Task: estimate the PBEsol on r2SCAN geometries result for an V atom occupying an Ta site in amorphous Ni₅₀Ta₅₀ (mean over sites) (remark: the same calculation in r2SCAN missed its lab check; a learned potential made the glass; only 2 sites gave a value; sites were chosen for an easy hop of the host's atom).
Answer: Ea(vacancy hop) − Ea(Ta self-hop), from barrier difference minus vacancy binding 0.59 eV

Task: estimate the RPBE on r2SCAN geometries result for Ga on Ta's site in amorphous Ni50Ta50 (mean over sites) (remark: the same calculation in r2SCAN missed its lab check; a learned potential made the glass; only 2 sites gave a value; sites were chosen for an easy hop of the host's atom).
Answer: Ea(vacancy hop) − Ea(Ta self-hop), from barrier difference minus vacancy binding -0.02 eV